{"compound": "H replacing O in the TiN(001) / a-Ta₂O₅ / TiN(001) stack with 5.2 O atoms per nm² in excess", "system": "2.3 Å from the electrode's outer plane at interface 1, at a site bonded to 1 Ta + 1 Ti, 8.6×10¹³ per cm²", "method": "HSE06", "remark": "one site in one model; the defect moves or rebonds away from this site; includes a wider rearrangement of the stack; not checked against measurements", "formation energy at the metal gate Fermi level, chemical potentials from H₂ and O₂ molecules [eV]": 3.74}